rev-vdW-DF2+U run on Cs2CrClBr5 in I4mm, no. 107, +1.2% (001) biaxial strain finished: density of states N(E) averaged over approximately EF ± 0.2 eV = 1.285 states/eV per atom, spin polarization near the Fermi level = 17.06 %, maximum spin magnetic moment on a single atom = 3.128 Bohr magnetons
r2SCAN+rVV10 run on Cu2Se3 in Cmcm, +1.6% biaxial strain in the (010) plane finished: density of states N(E) averaged over approximately EF ± 0.2 eV = 0.484 states/eV per atom, energy difference ΔE with respect to the unstrained lattice = 2.208 meV atom⁻¹, ⟨σ∥⟩ (tension positive) = 1.103 GPa
optB88-vdW run on Ba3BiAs4 in Immm, no. 71, +2.25% axial strain along [001] at fixed cross-section (remark: doubtful) finished: density of states N(E) averaged over approximately EF ± 0.2 eV = 0.385 states/eV per atom
r2SCAN+rVV10 run on Hf3Au in P4/mmm finished: density of states N(E) averaged over approximately EF ± 0.2 eV = 0.768 states/eV per atom, Fermi-surface average of vF = 2.774 10⁵ m/s
BEEF-vdW run on Ti3Pb in Cmcm, no. 63 finished: density of states N(E) averaged over approximately EF ± 0.2 eV = 1.071 states/eV per atom
GGA-PBEsol run on Hf4TiBN4 in I4/m finished: density of states N(E) averaged over approximately EF ± 0.2 eV = 0.285 states/eV per atom
SG4 run on Nb3Au4 in I4/mmm, no. 139 finished: density of states N(E) averaged over approximately EF ± 0.2 eV = 0.748 states/eV per atom
DFT-LDA run on VRhCoIr in Pmmm finished: density of states N(E) averaged over approximately EF ± 0.2 eV = 0.627 states/eV per atom, Fermi-surface average of vF = 4.155 10⁵ m/s
GGA-PBEsol run on CrCo3 in I4/mmm, no. 139, +1% (001) biaxial strain, out-of-plane dimension fixed (remark: doubtful) finished: density of states N(E) averaged over approximately EF ± 0.2 eV = 1.242 states/eV per atom, Fermi-surface average of vF = 2.488 10⁵ m/s, spin polarization near the Fermi level = -31.66 %, maximum spin magnetic moment on a single atom = 1.037 Bohr magnetons, energy difference ΔE with respect to the unstrained lattice = 3.225 meV atom⁻¹, ⟨σ∥⟩ (tension positive) = 4.965 GPa
TM run on Ba2NiPtRu2Ge4 in P-4m2, no. 115 finished: density of states N(E) averaged over approximately EF ± 0.2 eV = 0.339 states/eV per atom
AM05 run on Hf4MnCu in P4/mmm, no. 123, under uniaxial strain of +1% in the [100] direction finished: density of states N(E) averaged over approximately EF ± 0.2 eV = 1.283 states/eV per atom, spin polarization near the Fermi level = -20.74 %, maximum spin magnetic moment on a single atom = 0.398 Bohr magnetons
r²SCAN run on Cu6GaSb in Pmm2 finished: density of states N(E) averaged over approximately EF ± 0.2 eV = 0.259 states/eV per atom
DFT-LDA run on MnAl in P4/mmm, no. 123, under uniaxial strain of -1.5% in the [001] direction finished: density of states N(E) averaged over approximately EF ± 0.2 eV = 0.693 states/eV per atom, Fermi-surface average of vF = 3.966 10⁵ m/s, spin polarization near the Fermi level = -37.57 %, maximum spin magnetic moment on a single atom = 1.975 Bohr magnetons, energy difference ΔE with respect to the unstrained lattice = 0.516 meV atom⁻¹, tension-positive uniaxial stress = -0.710 GPa; vs experiment: unstrained MnAl (τ, P4/mmm): ordered moment 1.94 μB (for Mn)
GGA-PBEsol run on Ta3CP in Cmcm, no. 63 finished: density of states N(E) averaged over approximately EF ± 0.2 eV = 0.499 states/eV per atom
TM run on FeIrAs in P-62m, no. 189 finished: density of states N(E) averaged over approximately EF ± 0.2 eV = 0.540 states/eV per atom, spin polarization near the Fermi level = -58.54 %, maximum spin magnetic moment on a single atom = 2.368 Bohr magnetons
GAM run on Hf2Mn3Fe in R-3m finished: density of states N(E) averaged over approximately EF ± 0.2 eV = 0.946 states/eV per atom, spin polarization near the Fermi level = 54.30 %, maximum spin magnetic moment on a single atom = 1.791 Bohr magnetons
GGA-PBEsol run on VB3 in R-3m, +1.6% uniaxial strain along [1-100] finished: density of states N(E) averaged over approximately EF ± 0.2 eV = 0.170 states/eV per atom, energy difference ΔE with respect to the unstrained lattice = 3.206 meV atom⁻¹, tension-positive uniaxial stress = 8.470 GPa
HSE run on Mg2NiCu in Fm-3m, no. 225 finished: density of states N(E) averaged over approximately EF ± 0.2 eV = 0.332 states/eV per atom, Fermi-surface average of vF = 10.17 10⁵ m/s, Hill shear modulus = 36.09 GPa, Young's modulus (Voigt–Reuss–Hill average) = 94.03 GPa, C11 = 100.8 GPa, C12 = 68.85 GPa
rSCAN run on Hf3Ge2 in P4/mbm, no. 127, -3.6% (001) biaxial strain finished: density of states N(E) averaged over approximately EF ± 0.2 eV = 0.616 states/eV per atom
PBEsol+SOC run on UNiSb in P63/mmc, no. 194 (remark: doubtful: this method may have relaxed the cell to another structure than the given one) finished: density of states N(E) averaged over approximately EF ± 0.2 eV = 1.708 states/eV per atom
LAK run on KNi2Sb2P2 in Immm finished: density of states N(E) averaged over approximately EF ± 0.2 eV = 0.400 states/eV per atom
MS-B86bl run on Co5Cu4 in I4/mmm, no. 139 finished: density of states N(E) averaged over approximately EF ± 0.2 eV = 0.572 states/eV per atom, spin polarization near the Fermi level = -52.79 %, maximum spin magnetic moment on a single atom = 1.846 Bohr magnetons
DFT-LDA run on PdNi2 in C2/m, no. 12 finished: density of states N(E) averaged over approximately EF ± 0.2 eV = 1.679 states/eV per atom, spin polarization near the Fermi level = -80.56 %, maximum spin magnetic moment on a single atom = 0.728 Bohr magnetons
r²SCAN run on Nb4Zn in Fmmm, no. 69 finished: density of states N(E) averaged over approximately EF ± 0.2 eV = 0.869 states/eV per atom